Computed values

LaCu [Pm-3m, #221]
functional: PET-OMAD-S (machine-learned potential)
incompressibility: 63 GPa

In3GaP4 [P-43m], on the lattice of In3GaAs4
functional: PET-OMAD-S (machine-learned potential)
incompressibility: 40 GPa

ScSbO4 [I41/amd, #141]
functional: MACE-MPA-0 (machine-learned potential)
incompressibility: 150 GPa

HgMnAl4Se8 [F-43m, #216]
functional: PET-OMat-S (machine-learned potential)
remark: not the ground state
incompressibility: 64 GPa

AlP [R-3m]
functional: GGA-PBE
incompressibility: 74 GPa
measured: AlP (F-43m): bulk modulus = 95 GPa

PbSc2ZrO6 [P21/c, #14]
functional: MACE-MPA-0 (machine-learned potential)
incompressibility: 83 GPa

rutile GeO2 [P42/mnm, #136]
functional: GGA-PBE
remark: doubtful
incompressibility: 202 GPa
measured: bulk modulus = 258 GPa (rutile, K' assumed 7)

In4O4SeTe [C2/m]
functional: MACE-MPA-0 (machine-learned potential)
incompressibility: 72 GPa